First-principles data

| crystal | space group | method | ΔH$_{f}$ [eV/atom] |
|---|---|---|---|
| GaYO$_{2}$S | #99 | DFT-r2SCAN | -2.60 |
| Zn$_{4}$AuCuLa$_{2}$Ge$_{2}$ | #38 | PET-OMAD-S (machine-learned potential) | -0.53 |
| ordered In0.2Ga0.2Al0.6P | #160 | r²SCAN+rVV10 | -0.59 |
| sodium cadmium bromide (Na$_{2}$CdBr$_{4}$) | #65 | DFT-PBEsol | -1.39 |
| platinum gold nickel silicide (PtAuNi$_{2}$Si$_{2}$) | #156 | DFT-r2SCAN | -0.30 |
| Ti$_{2}$Hf$_{2}$CN$_{3}$ | #99 | BLYP | -1.54 |
| Al$_{2}$In$_{2}$S$_{2}$TeSe | #6 | DFT-PBEsol | -0.52 |
| SnGe3Si6 | I-4m2 | DFT-HSE06 | 0.07 |